DFT results

TiZrSnS6 in Cm was studied in r2SCAN+D3(BJ), where its minimum first-shell distance around Sn equals 2.526 Å and its longest Sn bond length in the first coordination shell equals 2.648 Å.
Within PBEsol+DMFT, W<sub>3</sub>VN<sub>4</sub> in No. 156 is found to have a long-time d-shell moment in the paramagnet (maximum over sites) of 0.396 μB, a largest instantaneous d-shell magnetic moment of 1.741 μB and a quasiparticle mass enhancement factor m*/m<sub>b</sub> of 1.193.
Within SevenNet-0+D3(BJ) (machine-learned potential), Ba<sub>2</sub>HfS<sub>4</sub> in No. 139 ((001)-plane biaxial strain: -2.25%) is found to have a V/N of 26.4 Å^3/atom.
Ba<sub>2</sub>AgAuO<sub>4</sub> in No. 12 was studied in HSE06, where its V/N equals 17.8 Å^3/atom.
ScY<sub>3</sub>Ag<sub>2</sub> in No. 123 was studied in GGA-PBEsol, where its compression modulus equals 62 GPa.
ordered ScAgAl<sub>0.75</sub>Ga<sub>0.25</sub> in No. 44 was studied in MACE-MPA-0 (machine-learned potential), where its V/N equals 19.1 Å^3/atom.
CaCdAsH in No. 186 (+1.5% strain along [11-20], no Poisson relaxation) was studied in r²SCAN, where its average nearest-neighbor distance equals 2.232 Å, its minimum first-shell distance around H equals 1.851 Å and its longest H bond length in the first coordination shell equals 1.851 Å.
Within r²SCAN, AgTaO3 in R-3c is found to have an average high-frequency dielectric constant of 5.937, a zero-frequency electronic refractive index (directional average) of 2.437 and a double refraction (n<sub>e</sub> − n<sub>o</sub>) of -0.003.